Calculated properties

HSE06@PBE gives a 2D sheet of In3Ga3Se2Te4 [Cm, No. 8] (2-layer-thick film) (remark: doubtful) an electron affinity of 3.83 eV.
HSEsol predicts that a 2D sheet of BiSbBr6 has an electron affinity of 4.30 eV.
PET-OMAD-S (machine-learned potential) gives the (0 1 0) facet of InGa2Al2As5 [Imm2, No. 44] (8.1 Å slab) a surface energy of 0.65 J/m2.
rev-vdW-DF2 gives SnPtSSe3 [C2/m] a volume of 22.8 Å³/atom.
PET-OMat-S (machine-learned potential) gives a neutral In vacancy in Sc3InN4 [Fmmm] (32-atom cell, from the pure elements) a formation energy of 4.28 eV.
DFT (LDA) gives the (1 1 0) facet of CsCl-type VMn (4.0 Å slab) (remark: doubtful) a mean distance to the nearest neighbour of 2.279 Å, a distance between the film's outermost nuclei of 1.911 Å and a shortest distance between two atoms of 2.279 Å.
PET-MAD-S 1.6 (machine-learned potential) gives a neutral W vacancy in WAl5 [P6322] (36-atom cell, Al-rich) a formation energy of 1.47 eV.
WC gives a v_O[0] center in β-bismuth(III) arsenate (24-atom supercell, referenced to the pure elements) (remark: doubtful: it includes the strain energy of another functional's geometry) a formation energy of 1.69 eV.
DFT-PBEsol gives TaSiC2 [P3m1, No. 156] a formation energy of 0.10 eV/atom.
GFN1-xTB (tight binding) gives an As_C center (site 2 of 2) in Si2CGe [P3m1, No. 156] (on 1 of 8 sublattice sites) a density of states within about 0.4 eV of the Fermi level of 0.109 states/eV per atom.
DFT-PBE predicts that the (1 1 0) facet of fluorite-type nickel disilicide (17.3 Å slab) has a surface energy of 1.10 J/m2.
DFT-PBEsol predicts that an I_Te center in PdTeSe [P3m1, No. 156] (11.1% I-doped) has a lattice constant a of 3.910 Å, a lattice constant c of 4.882 Å, a mean distance from the doped site to its 3 nearest neighbours of 2.700 Å and a change in volume per atom of 0.842 %.
LAK gives BiSbSTe2 [Cm] a hole mass (harmonic mean over directions) of 0.489 m_e.
vdW-DF-cx gives a v_Si[0] center (site 2 of 5) in Si5Ge3 [P1, No. 1] (32-atom simulation cell, Ge-rich chemical potentials) (remark: doubtful: it includes the strain energy of another functional's geometry) a formation energy of 2.75 eV.
SevenNet-l3i5 (machine-learned potential) predicts that Ca4Mg3PbGe4 [P-43m, No. 215] has a shear modulus (Hill average) of 19.32 GPa, a Young's modulus (Hill average) of 50.58 GPa, a highest zone-centre vibration of the computed cell of 225.9 cm⁻¹ and an energy of mixing from CaMgGe and CaPbGe in the F-43m structure of -1.301 meV/atom.
DFT (LDA) predicts that a Li_Pd center in L11 PdPt (on 1 of 16 sublattice sites) (remark: doubtful) has a density of states within about 0.4 eV of the Fermi level of 1.413 states/eV per atom.
DFT (r2SCAN) predicts that antifluorite magnesium plumbide (remark: doubtful) has a density of states within about 0.4 eV of the Fermi level of 0.075 states/eV per atom.
EAM (force field) gives Co2AgCu [P4mm, No. 99] a volume of 13.1 Å³/atom.
DFT-PBEsol gives a neutral W vacancy (next to 6 Se) in W3MoSe4Te4 [P3m1] (36-atom cell, from the pure elements) (remark: doubtful: it includes the strain energy of another functional's geometry) a formation energy of 4.66 eV.
DFT-PBE predicts that the (11-20) facet of InBP2 [P3m1, No. 156] (5.4 Å slab) (remark: doubtful) has a work function of 4.95 eV.
PET-OMAD-S (machine-learned potential) gives Zn2SeTe [P3m1] a volume of 25.2 Å³/atom.
DFT-PBEsol predicts that a v_Ta[0] center (site 4 of 4) in Ta4C3 [R3m, No. 160] (28-atom simulation cell, C-rich chemical potentials) has a formation energy of 4.53 eV.
PBE+D3(BJ) predicts that a Sn_S[0] center in tin(IV) sulfide (SnS2) [Fd-3m, No. 227] (24-atom simulation cell, S-rich chemical potentials) (remark: doubtful: it includes the strain energy of another functional's geometry) has a formation energy of 2.42 eV.
SevenNet-l3i5 (machine-learned potential) gives the (1 0 0) facet of lithium iron arsenide (LiFeAs) [P4/nmm, No. 129] (3.7 Å slab) a surface energy of 1.01 J/m2.